First-principles data

Crystal; Symmetry; Functional; ρ_calc [g cm⁻³]; Fermi-level density of states [per eV per atom]
FeCo2Be; Fm-3m; OFR2; 7.64; 0.70